According to r²SCAN, triclinic Ag40Au15Hg (P1) has a magnetic moment of 0.0 μB/atom. At the r²SCAN level, orthorhombic MoZn5 (Cmmm) shows a ΔH_f of 0.0 eV per atom. At the HSEsol level, BaMg12Cd3Te16 (I-43m) shows a magnetic moment of 0.0 μB/atom. At the r²SCAN level, rhombohedral Dy2CuAl3 (R-3m) shows a rigidity modulus of 58 GPa and an elastic modulus (E) of 142 GPa. At the r²SCAN level, orthorhombic Ag2SnSe3 (Cmc21) shows a ΔH_f of -0.3 eV per atom. According to r²SCAN, a (4-3-11)-oriented rhombohedral Y3Pd4 surface (R-3) has an E_vac − E_F of 3.4 eV. According to r²SCAN, a (12-32)-oriented rhombohedral Sr3FeRhO6 surface (R-3c) has a surface energy γ of 1.2 J m-2. According to RPBE, a (111)-oriented cubic MnCo7 surface (Fm-3m) (remark: on the Co side of (111), next to Co, at a higher saddle than the lowest, with the bond at 1.55 Å) has a RPBE transition-state energy for CO2 dissociation of 0.78 eV.